monoclinic LaAcK2Te4 (#10); MACE-MPA-0 (machine-learned potential); formation energy -1.53 eV/atom
Sr2HfO4 (Pbam), +3% biaxial strain in the (001) plane, other dimensions held; N12-SX; calculated Eg 5.12 eV
L12 MnNi3 (Pm-3m), +0.8% biaxial strain in the (001) plane; DFT-LDA; electronic DOS in a window of about ±0.2 eV centered on the Fermi energy 1.338 states/eV per atom; average band velocity magnitude at EF 2.104 10⁵ m/s; spin polarisation near the Fermi level 17.99 %; highest spin magnetic moment among all atomic sites 2.917 μ_B; vs experiment: unstrained MnNi3 (Pm-3m): ordered moment = 3.15 μB (for Mn, atomically ordered alloy, approximate value)
CrB-type YSi (#63), -1.5% [010] uniaxial strain; DFT (PBEsol) (remark: without LO-TO splitting); ω_max(Γ) 352 cm-1